Computed values

## Bi2AgCuO4 (C2/m)
PBEsol results
ΔHf: -0.81 eV per atom

## Mn3LiS4F2 (P-3m1), +2% uniaxial strain along [11-20], other dimensions held
rVV10 results
magnetic moment per atom: 1.19 μB per atom

## Be3HgS2Se2 (Fmm2)
PBEsol results
longitudinal sound speed in the polycrystalline material: 5.035 km/s
vt (polycrystal): 2.793 km/s
θD^el: 354.4 K

## Tl2HgCl2 (I4/mmm)
r²SCAN results
highest Γ-point phonon frequency of the simulation cell: 182.3 cm^-1

## Ba3Sc4O9 (R-3)
MACE-MPA-0 (machine-learned potential) results
remark: without LO-TO splitting
maximum zone-center phonon frequency (no LO-TO splitting): 687 cm^-1

## Nb2NaKO6 (Pm), -2.25% biaxial strain in the (001) plane, other dimensions held
PBEsol results
elastic strain energy: 15.50 meV atom⁻¹
avg. in-plane stress (+ = tension): -9.415 GPa

## Al3Ta2 (Fdd2)
MS2 results
density of states within about 0.2 eV of the Fermi energy: 0.580 states/eV per atom

## Rh2WMg (P4/mmm), +1.5% biaxial strain in the (100) plane
r²SCAN results
density of states within about 0.2 eV of the Fermi energy: 0.605 states/eV per atom
mean Fermi velocity ⟨vF⟩: 5.361 10⁵ m/s
avg. in-plane stress (+ = tension): 4.562 GPa

## Ta2Ti2CN3 (Pm), on the lattice of Ta2W2CN3
LDA results
magnetic moment per atom: 0.00 μB per atom

## GaAlIn2N3P (Cm)
HSE06 results
calculated bandgap energy: 0.00 eV

## SnHfSe2Te2 (P-3m1), -1.2% uniaxial strain along [0001]
rev-vdW-DF2 results
volume: 28.7 Å3/atom

## InBa2O3Br (P4/nmm)
GAM results
average high-frequency dielectric constant: 4.130
long-wavelength refractive index n∞ averaged over polarisation directions: 2.032